Calculated properties

* SrGaGeH [#156], under biaxial strain of +2% in the (10-10) plane: PBE c 5.129 Å, mass density 4.703 g/cm³, strain perpendicular to the (10-10) plane -0.909 %
* TiSi3O8 [#25]: HSE06 theoretical E_g (direct) 3.490 eV
* lead sulfate [#31]: HSE06@PBE theoretical band gap 5.44 eV
* Sn2ZrNbO6 [#25]: MACE-MPA-0 (machine-learned potential) min. optical phonon freq. at Γ (imag. as negative) -46.61 cm-1
* Ti4NbN5 [R-3m]: PBEsol volume 9.5 Å³/atom
* ordered Ge0.25Si0.75O2 [#156]: PBEsol E_f -2.54 eV atom⁻¹
* Zr2WVSe8, sheet: HSE06 theoretical band gap 0.00 eV
* wurtzite gallium nitride: PBEsol m_e* 0.17 mₑ [experimental value: electron mass 0.2 m_e (wurtzite, at band edge)]
* Th2Al [#140]: SevenNet-0 (machine-learned potential) elastic tensor component C44 16.85 GPa, Poisson's ratio from the Hill-averaged bulk and shear moduli 0.395, polycrystalline longitudinal elastic wave velocity v_l 3.112 km/s, S-wave velocity of the polycrystalline material 1.296 km/s, Debye temperature from elastic constants 143.4 K
* lithium tellurite [#15], under biaxial strain of -2.4% in the (001) plane: PBE+D3(BJ) first-shell Li bond distance (max.) 1.979 Å, strain perpendicular to the (001) plane 1.726 %
* TaRuIrCo [#47]: MS2 theoretical band gap 0.00 eV
* GeWO5 [I4mm], at 20 GPa: PBE+SOC volume 14.3 Å³/atom
* CaSnMoO6 [P312]: PBE (remark: doubtful) directionally averaged hole effective mass (harmonic mean) 4.125 mₑ
* HfC [P63mc], -0.5% biaxial strain in the (0001) plane: PBE (remark: doubtful) mean electronic dielectric constant ε_∞ 14.05
* Sn2C [#164]: PET-OMAD-S (machine-learned potential) E_f 0.94 eV atom⁻¹
* h-BN [P63/mmc]: vdW-DF-cx (remark: doubtful: it includes the strain energy of another functional's geometry) E_f -1.34 eV atom⁻¹ [experimental value: formation enthalpy -254 kJ/mol (hexagonal (graphite-like))]